When FeO (cubic, Fm-3m) is measured, the density is 5.7 g/cm³ (298 K). At the DFT (PBE) level, FeO (P4_2/mmc, #131) (remark: not the ground state) shows a volumetric mass density of 5.825 g/cm³, an average nearest-neighbor distance of 1.915 Å, a lattice constant a of 2.797 Å, a unit-cell edge length c of 5.234 Å and a mean Fe-site bond distance (CN = 4) of 1.915 Å.

At the DFT (PBE) level, PdCo3GeSi3 (R3, #146) shows a volumetric mass density of 7.528 g/cm³, an average nearest-neighbor distance of 2.359 Å, a lattice constant a of 6.448 Å, a unit-cell edge length c of 8.088 Å and a mean Pd-site bond distance (CN = 13) of 2.650 Å.

At the r2SCAN meta-GGA level, Sr2TiFeO6 (Fm-3m) (+1.5% uniaxial strain along [110]) shows a volumetric mass density of 5.441 g/cm³, an average nearest-neighbor distance of 2.062 Å, a minimum first-shell distance around O of 1.870 Å, a longest O bond length in the first coordination shell of 1.962 Å and a mean strain normal to the load axis of -0.360 %.

At the DFT (PBEsol) level, ordered Cd0.5Zn0.5Se (P-4m2, #115) shows a volumetric mass density of 5.540 g/cm³, an average nearest-neighbor distance of 2.500 Å, a lattice constant a of 4.124 Å, a unit-cell edge length c of 5.917 Å and a shortest Cd–X distance (X any atom) of 2.621 Å.

According to r2SCAN meta-GGA, CoNiSn2 (Pmma, #51) has a volumetric mass density of 8.607 g/cm³, an average nearest-neighbor distance of 2.536 Å, a lattice constant a of 4.926 Å, a lattice parameter b of 4.020 Å, a unit-cell edge length c of 6.918 Å and a mean first-shell distance at the Sn site of 2.730 Å.

According to DFT (PBEsol), Ir3PdGeSi3 (Pm, #6) has a volumetric mass density of 11.97 g/cm³, an average nearest-neighbor distance of 2.412 Å, a lattice constant a of 5.503 Å, a lattice parameter b of 3.419 Å, a unit-cell edge length c of 6.191 Å and an angle between the a and c axes of the conventional cell of 90.21 deg.

At the PBE+D3(BJ) level, CdSnO2 (P4mm, #99) (P = 1.5 GPa) shows a volumetric mass density of 6.711 g/cm³, an average nearest-neighbor distance of 2.213 Å and a (V − V0)/V0 of -4.722 %.

According to DFT (PBEsol), ordered Sc0.75In0.25N (R-3m, #166) has a volumetric mass density of 5.499 g/cm³, an average nearest-neighbor distance of 2.248 Å, a lattice constant a of 3.207 Å, a unit-cell edge length c of 62.19 Å and a mean In-site bond distance (CN = 6) of 2.305 Å.

At the DFT (PBEsol) level, Pb2CuTeO6 (I4/m) shows a volumetric mass density of 9.042 g/cm³, an average nearest-neighbor distance of 2.093 Å, a lattice constant a of 5.386 Å, a unit-cell edge length c of 8.882 Å and a mean Pb-site bond distance (CN = 8) of 2.683 Å.

Measurements on GaAs (zincblende, F-43m) find a density of 5.316 g/cm³ (300 K). According to DFT (PBE), GaAs (P63/mmc) has a volumetric mass density of 6.058 g/cm³, an average nearest-neighbor distance of 2.708 Å, a lattice constant a of 3.762 Å, a unit-cell edge length c of 6.470 Å and a shortest Ga–X distance (X any atom) of 2.708 Å.

According to DFT (PBEsol), K2Sb2ZrS6 (P-3, #147) has a volumetric mass density of 3.450 g/cm³, an average nearest-neighbor distance of 2.679 Å, a lattice constant a of 6.771 Å, a unit-cell edge length c of 7.338 Å and a mean Zr-site bond distance (CN = 6) of 2.569 Å.

In the lab, MgTiO3 (hexagonal, R-3) shows a density of 4 g/cm³ (approximate). According to DFT (PBEsol), MgTiO3 (Imma, #74) has a volumetric mass density of 3.937 g/cm³, an average nearest-neighbor distance of 1.963 Å, a lattice constant a of 5.388 Å, a lattice parameter b of 7.410 Å, a unit-cell edge length c of 5.078 Å and a mean Mg-site bond distance (CN = 5) of 2.117 Å.

As measured, SiC (R3m) has a = 3.073, c = 52.78 Å (21R (ccchcch stacking), hexagonal axes). As measured, SiC (hexagonal, P63mc) has a density of 3.16 g/cm³. According to DFT (PBEsol), 21R-SiC (R3m) has a volumetric mass density of 3.216 g/cm³, an average nearest-neighbor distance of 1.886 Å, a lattice constant a of 3.081 Å, a unit-cell edge length c of 52.89 Å and a shortest Si–X distance (X any atom) of 1.886 Å.

At the DFT (PBEsol) level, SnPN3 (Amm2, #38) shows a volumetric mass density of 4.626 g/cm³, an average nearest-neighbor distance of 1.724 Å, a lattice constant a of 3.002 Å, a lattice parameter b of 5.478 Å, a unit-cell edge length c of 8.370 Å and a mean Sn-site bond distance (CN = 5) of 2.072 Å.

According to DFT (PBE), PtIr3 (P2/m, #10) has a volumetric mass density of 21.13 g/cm³, an average nearest-neighbor distance of 2.662 Å, a lattice constant a of 2.724 Å, a lattice parameter b of 4.764 Å, a unit-cell edge length c of 4.675 Å and an angle between the a and c axes of the conventional cell of 91.16 deg.

According to DFT (PBEsol), ScGaP2 (P3m1, #156) has a volumetric mass density of 3.233 g/cm³, an average nearest-neighbor distance of 2.423 Å, a lattice constant a of 3.950 Å, a unit-cell edge length c of 13.43 Å and a mean P-site bond distance (CN = 4) of 2.455 Å.